DFT results

ordered Sn0.75Ge0.25 in P-4m2 (face: (1 0 3)) was studied in r2SCAN+rVV10, where its share of the equilibrium shape on {103} equals 0.0 %.